Simulation summary

Q: What does r2SCAN give for cleavage through a sheet of P on Si sites in the (111) plane of CoSi2 [Fm-3m] (fluorite-type structure, 2.05 P per nm² or 1 per 4 primitive cells of the plane, neutral cell, cut between atomic planes 1.53 Å apart, with Si outermost on both sides)?
A: The rigid-body separation energy E_sep at a crack opening of 2.2 Å is 3.019 J/m^2 and the unrelaxed W_sep at large separation is 3.173 J/m^2.